Calculated properties

Compound, Case, Theory, Remark, E_seg relative to a substitutional site in bulk HfO2 (negative if bound) [eV]
substitutional Y replacing Hf at the monoclinic HfO2 (110) twin boundary, "substituting on the most compressed Hf site, charge -1, one solute atom per 1.15 nm²", r²SCAN, not checked against measurements; no finite-size charge correction, 0.00